According to DFT-r2SCAN, an O atom (bonded to 3 In and 1 Zn; to 3 In without the defect; 3.46 Å from the defect) at an O vacancy (charge 0; the missing O was bonded to 2 In and 1 Ga; nearest metals Ga at 1.8 Å, In at 1.8 Å, In at 2.7 Å, Ga at 2.9 Å and Zn at 3.3 Å) in amorphous InGaZnO4 of low density (5.53 g/cm³) (remark: not checked against measurements; a learned potential made the glass; with the core hole its sign may differ) has an initial-state O 1s binding-energy shift (relative to its element's mean in the defect-free film) of -0.78 eV and an initial-state O 1s binding-energy shift (relative to the same atom without the defect) of -0.01 eV.